DFT results

crystal & case & theory & shortest zinc–tungsten distance [Å] & energy required to deform the sheet [eV] \\
\hline
one Zn atom on free-standing monolayer 1H-WS2 with O in place of one S of the upper face & at the transition state for passing through & r²SCAN+rVV10 & 2.46 & 7.22 \\